Computed values

Ga4Al4As6BiSb in Pm, monoclinic was studied in PBE0 (remark: doubtful: it includes the strain energy of another functional's geometry), where its ΔE_mix vs. R3m Ga2Al2As3Sb and R3m Ga2Al2As3Bi equals 10.47 meV/atom.